DFT results

Calculations on the gas-phase silylation CrO2Cl2 + SiH4 → CrO2(SiH3)Cl + HCl with ωB97M-V//ωB97X-D3(BJ) (remark: not checked against measurements; a lower saddle may exist) yield a Δ‡H at 298 K (singlet PES, referenced to separated reactants) of 153.9 kJ/mol.

Calculations on the gas-phase ion-pair formation e⁻ + SiBr4 → SiBr3⁺ + Br⁻ + e⁻ with B2GP-PLYP-D3(BJ)//ωB97X-D3(BJ) (remark: not checked against measurements) yield a thermodynamic threshold (T = 0 K) of 8.04 eV.